| formula | space group | case | method | remark | result |
|---|---|---|---|---|---|
| Y3Ni25 | P-3m1 | - | DFT (r2SCAN) | the magnetic order is undecided | maximum local magnetic moment 1.01 Bohr magnetons; magnetisation μ0M 0.44 T; magnitude of the spin polarisation P at the Fermi energy 69 % |
| Pt8Al | P-31m | neutral Pt vacancy | DFT (r2SCAN) | - | change in net magnetic moment per vacancy 0.00 Bohr magnetons |
| Li2YSiN3 | C2/m | - | DFT (r2SCAN) | - | calculated direct band gap 3.17 eV |
| Bi24V2O41 | P222 | - | DFT (r2SCAN) | - | net spin moment 0.00 Bohr magnetons per atom |
| CdGeN2 | Pna2_1 | - | r2SCANh | - | calculated bandgap 2.18 eV |
| Bi2Si3S9 | P63/m | - | HSE06+D3 | - | average volume per atom 24.7 Å³/atom |
| Sc5Ti4N7 | C2/m | - | DFT (r2SCAN) | - | ρ_calc 4.46 g/cm^3; signed distance to the hull of all other phases (positive above) 38 meV/atom; cohesive energy per atom 6.40 eV per atom; electronic DOS g(EF) 0.34 per eV per atom |
| CdIn4As4Te | P-3m1 | - | r2SCAN+rVV10 | - | ΔEf -0.29 eV per atom |
| PbVO3 | P4mm | - | hybrid DFT (HSE06) | - | net spin moment 0.00 Bohr magnetons per atom |
| Pt3AgSn4 | P-3m1 | - | DFT (r2SCAN) | - | ΔEf -0.40 eV per atom |
| Sr9Ge2S8 | P2 | - | DFT (r2SCAN) | - | ΔEf -2.06 eV per atom |
| ordered MoSe0.25S1.75 | P6_3mc | - | the study of doping limits (r2SCAN+rVV10, against HSE06's band edges) | - | p-type doping limit above the VBM -1.26 eV; n-type doping limit below the CBM -0.98 eV |
| K15In7Ir8O30 | C2/m | - | DFT (r2SCAN) | - | ΔEf -1.44 eV per atom |
| Nd7O8Te2 | I4mm | - | r2SCAN+D4 | - | B0 50 GPa |
| Co7AuAs16O48 | C2/m | - | hybrid DFT (HSE06) | the magnetic order is undecided | net spin moment 0.03 Bohr magnetons per atom |
| Mn3Co20B6 | Fm-3m | - | DFT (r2SCAN) | - | average volume per atom 9.8 Å³/atom |